lithium strontium ruthenium oxide (LiSr2RuO6) (I4/m)
functional: HSE06 hybrid DFT
volume: 11.9 Å³/atom

CoGe2F6 (P-1), on the lattice of CrGe2F6
functional: rev-vdW-DF2
mean distance to the nearest neighbour: 1.917 Å
mean distance from the Co site to its 4 nearest neighbours: 2.038 Å